{"formula": "CuMoPt14", "sg": "P4/mmm", "xc": "r2SCAN", "average Bader volume of Mo [Å³]": 11.8, "average Bader volume of Pt [Å³]": 15.7, "average Bader volume of Cu [Å³]": 9.9}
{"formula": "Cs2Ru(NO)Cl5·2H2O", "sg": "P21/c", "xc": "r2SCAN shifted to the HSE06 gap", "refractive index at 589 nm at 15° to the c axis": 1.76, "n (E ∥ b, λ = 589 nm)": 1.81, "index of refraction at 29° to the a-axis for a wavelength of 589 nm": 1.87}
{"formula": "Cs3NpPb2S6", "sg": "C2/m", "xc": "r2SCAN+rVV10", "formation enthalpy [eV atom⁻¹]": -1.3}
{"formula": "ordered Na0.2Li0.8I", "sg": "I4/mmm", "xc": "r2SCAN+rVV10", "density-of-states mass of conduction electrons [m_e]": 0.49, "effective density of states in the conduction band at 300 K [per cm³]": 8.7e+18, "energy separation to the next conduction band [eV]": 0.08, "hole effective mass m_h* [m_e]": 1.5, "m_dh* [m_e]": 5.3, "N_v at 300 K [per cm³]": 3.1e+20}